Computed values

| Crystal | Symmetry | Theory | Result | measured |
|---|---|---|---|---|
| Bi2Fe2Al2O9 | Pbam | r2SCAN+U | mass density 6.34 g/cm3; E_compound − E_competing phases 17 meV per atom | - |
| GeSe | Cmcm | r2SCAN+rVV10 | mass density 5.54 g/cm3; E_compound − E_competing phases 79 meV per atom; cohesion energy 3.54 eV atom⁻¹ | GeSe (Pnma): density = 5.6 g/cm³, cohesive energy = 642 kJ/mol, or 3.33 eV per atom (heats of formation) |
| AgRh(SO4)2 | C2/m | r2SCAN+rVV10 | mass density 4.62 g/cm3; E_compound − E_competing phases -19 meV per atom; cohesion energy 4.35 eV atom⁻¹ | - |
| SiAs4Te7 | P-3m1 | DFT-r2SCAN | mass density 5.93 g/cm3; E_compound − E_competing phases 89 meV per atom; cohesion energy 2.60 eV atom⁻¹ | - |
| CaZn2N2 | P-3m1 | DFT-r2SCAN | mass density 5.38 g/cm3; E_compound − E_competing phases -83 meV per atom | - |
| Y3AlN2 | P6_3/mmc | DFT-r2SCAN | mass density 4.84 g/cm3; E_compound − E_competing phases 121 meV per atom; cohesion energy 5.61 eV atom⁻¹; electronic density of states at the Fermi level N(EF) 0.34 per eV per atom | - |
| TbFeAl4 | P2_1/m | DFT-r2SCAN | mass density 5.14 g/cm3; E_compound − E_competing phases 96 meV per atom; electronic density of states at the Fermi level N(EF) 0.33 per eV per atom | - |
| CaV2O5 | Pmmn | r2SCAN+U | mass density 3.69 g/cm3 | - |
| zircon-type ScAsO4 | I41/amd | DFT-r2SCAN | mass density 4.41 g/cm3; E_compound − E_competing phases -117 meV per atom; cohesion energy 5.51 eV atom⁻¹ | - |
| Al2PN | R-3m | DFT-r2SCAN | mass density 2.62 g/cm3; cohesion energy 4.64 eV atom⁻¹ | - |
| quaternary Heusler MnCoNiSn | - | DFT-r2SCAN | mass density 8.78 g/cm3; E_compound − E_competing phases -15 meV per atom; cohesion energy 4.16 eV atom⁻¹; electronic density of states at the Fermi level N(EF) 0.21 per eV per atom | - |
| Ti4MoC5 | C2/m | DFT-r2SCAN | mass density 5.70 g/cm3; cohesion energy 7.06 eV atom⁻¹; electronic density of states at the Fermi level N(EF) 0.279 per eV per atom | - |
| AgAlTeSe | I2_12_12_1 | DFT-r2SCAN | mass density 5.14 g/cm3; E_compound − E_competing phases 16 meV per atom; cohesion energy 3.39 eV atom⁻¹ | - |
| rock-salt ZrC | - | DFT-r2SCAN | mass density 6.55 g/cm3; E_compound − E_competing phases -64 meV per atom; cohesion energy 7.65 eV atom⁻¹; electronic density of states at the Fermi level N(EF) 0.13 per eV per atom | density = 6730 kg/m³, cohesive energy = 7.92 eV per atom (cubic, atomization energy from thermochemical data at 298 K) |
| Co3(AsO4)2 | P2_1/c | r2SCAN+U | mass density 5.16 g/cm3; E_compound − E_competing phases -22 meV per atom | density = 5.2 g/cm³ (single crystal, X-ray density, X-ray diffraction) |
| ThAsN | P2_1/m | DFT-r2SCAN | mass density 8.50 g/cm3; E_compound − E_competing phases 33 meV per atom; cohesion energy 6.04 eV atom⁻¹; electronic density of states at the Fermi level N(EF) 0.05 per eV per atom | - |
| Y12Ni6Pb | Im-3 | DFT-r2SCAN | mass density 5.82 g/cm3; E_compound − E_competing phases -8 meV per atom; cohesion energy 4.59 eV atom⁻¹; electronic density of states at the Fermi level N(EF) 0.85 per eV per atom | - |
| MgCdSi2P4 | I-4 | DFT-r2SCAN | mass density 3.13 g/cm3; E_compound − E_competing phases -2 meV per atom; cohesion energy 3.62 eV atom⁻¹ | - |
| CaZn2O3 | Imm2 | DFT-r2SCAN | mass density 4.53 g/cm3; E_compound − E_competing phases 95 meV per atom; cohesion energy 4.33 eV atom⁻¹ | - |
| SrPdIn3 | I4mm | DFT-r2SCAN | mass density 6.95 g/cm3; E_compound − E_competing phases 27 meV per atom; cohesion energy 3.21 eV atom⁻¹; electronic density of states at the Fermi level N(EF) 0.43 per eV per atom | - |
| AgPt2Se3 | P-3m1 | r2SCAN+rVV10 | mass density 10.00 g/cm3; E_compound − E_competing phases -13 meV per atom; cohesion energy 4.28 eV atom⁻¹ | - |
| Zn2GeS4 | I-42m | DFT-r2SCAN | mass density 3.70 g/cm3; E_compound − E_competing phases 7 meV per atom; cohesion energy 3.39 eV atom⁻¹ | - |
| Li2BaTe2 | Pnma | DFT-r2SCAN | mass density 4.58 g/cm3; E_compound − E_competing phases 25 meV per atom; cohesion energy 3.49 eV atom⁻¹ | - |
| Fe3Co7 | P4/mmm | DFT-r2SCAN | mass density 8.58 g/cm3; E_compound − E_competing phases 1 meV per atom; cohesion energy 4.84 eV atom⁻¹; electronic density of states at the Fermi level N(EF) 0.54 per eV per atom | - |